First-principles data

Within RPBE//r²SCAN+rVV10, the etch step (*O)SiCl3 + HCl(g) + H2O(g) → *OH + H2O(g) + SiCl4(g) (HCl breaking the last Si-O back bond, with H2O as the proton's relay; once the site has reacted with 1 HCl) on α-quartz SiO2(0001) with a geminal silanol density of 9.7 nm⁻² (1.44 nm² cell) (remark: not checked against measurements; a lower adsorbed state, with the proton already passed, may exist) is found to have a total adsorption energy of the two co-adsorbed reactants (negative for exothermic adsorption) of -0.42 eV.